Calculated properties

At the PBEsol+DMFT level, FeCo5Li2 (space group I4/mmm, No. 139) (-1.6% uniaxial strain along [100]) shows a maximum long-time d-shell magnetic moment in the paramagnetic phase of 1.977 Bohr magnetons and a maximum short-time (τ = 0) d-shell moment of 2.426 Bohr magnetons.

According to PET-OMat-S (machine-learned potential), Co6PtGe4 (space group P3m1, No. 156) has a c44 of 40.02 GPa, a ν_VRH of 0.376, an aggregate compressional wave velocity VP of 4.708 km s⁻¹, a polycrystalline shear wave velocity of 2.100 km s⁻¹ and a Debye temperature (elastic) of 297.8 K.

At the rVV10 level, C12H8N2Te4 (space group P-1, No. 2) shows an average volume per atom of 13.2 Å3/atom.

According to rMS-RPBEl, MnFe5Al6 (space group P4/mmm, No. 123) (+1.12% shear strain between [110] and [001]) has a net magnetization of 0.43 μB per atom.

At the r2SCAN+D3(BJ) level, CdGa2SiO6 (space group P-6m2, No. 187) shows a calculated band gap Eg of 0.00 eV.

According to r²SCAN, HfTiSi4C6 (space group Cm, No. 8) has a directionally averaged hole effective mass (harmonic mean) of 1.041 m0 and a median ħω of optical transitions of 4.960 eV.

At the PBEsol level, NaCdAsO4 (space group I-4, No. 82) shows a directionally averaged hole effective mass (harmonic mean) of 5.364 m0, a G_VRH of 14.50 GPa, a VRH Young's modulus of 38.17 GPa, a c11 of 50.69 GPa and a c12 of 31.47 GPa.

At the r²SCAN level, ZrTaAg8 (space group C2/m) shows a Debye temperature (elastic) of 234.6 K.

At the PBEsol+SOC level, VAu (space group P4/mmm, No. 123) (+3% uniaxial strain along [001]) shows a mean density of states in a window of roughly ±0.2 eV centred on EF of 1.174 states/eV per atom and a mean Fermi speed of 3.426 10⁵ m/s.

According to AM05, Zn2Ge2PAs3 (space group P1) (+1% uniaxial strain along [100]) has a calculated band gap Eg of 0.00 eV.

At the PBEsol level, NpH2 (space group Fm-3m) (+1.6% biaxial strain in the (001) plane) (remark: not the ground state) shows a net magnetization of 1.28 μB per atom.

At the PET-OMat-S (machine-learned potential) level, MgPtNiIn (space group F-43m, No. 216) shows an average volume per atom of 16.0 Å3/atom.

At the GAM level, CsTl2TaSe4 (space group I-42m, No. 121) (remark: without LO-TO splitting) shows a top zone-centre optical mode of 255 1/cm.

According to MS2, HfTaSnSe6 (space group Cm, No. 8) (remark: doubtful: it includes the strain energy of another functional's geometry) has an E_form of -0.82 eV per atom.

According to PBEsol, RuO2 (space group P42/mnm) has a mean density of states in a window of roughly ±0.2 eV centred on EF of 0.588 states/eV per atom.

According to MACE-MPA-0 (machine-learned potential), Mg4IrPdIn2 (space group P-6m2, No. 187) has a G_VRH of 25.56 GPa, a VRH Young's modulus of 68.52 GPa, a c11 of 120.0 GPa, a c12 of 85.40 GPa, a c13 of 28.48 GPa and a c33 of 126.7 GPa.